At the DFT-LDA level, a sheet of SnAu2F8 (P-1) (1 layer) shows an electron affinity of 7.33 eV. At the GGA-PBEsol level, a neutral Ni vacancy (VNi) (site 1 of 2) in tetragonal GaNi2Pt (I-4m2) (32-atom cell, from the pure elements) shows a ΔEf of 1.03 eV. According to mTASK, a neutral Cu vacancy in KCuTe (P-6m2) (24-atom cell) (remark: doubtful) has a net spin magnetisation per cell of 0.180 Bohr magnetons and a largest local spin magnetic moment μ_spin of 0.021 Bohr magnetons. According to HSE, orthorhombic Au2S4SnSr (I222) has a calculated band gap of 1.42 eV. At the GGA-PBEsol level, K2LaO6At (Fm-3m) shows a ν (Hill average) of 0.286, a longitudinal wave velocity of the polycrystalline aggregate of 5.715 km/s, a polycrystalline transverse sound velocity of 3.127 km/s and an elastic-constant Debye temperature TD of 410.5 K. According to GGA-PBEsol, an orthorhombic Mo4TaTi(010) slab (Cmmm) (19.1 Å film) has a near-Fermi-level density of states (DOS, window half-width ≈ 0.2 eV) of 1.034 states/eV per atom. According to GGA-PBEsol, rhombohedral NiSi2Sr (R-3m) (remark: without LO-TO splitting) has a highest optical phonon frequency at Γ of 327 cm-1. According to r²SCAN, a monoclinic AgHgRbSe2(010) slab (C2/m) (8.8 Å film) has an ionization potential of 4.42 eV.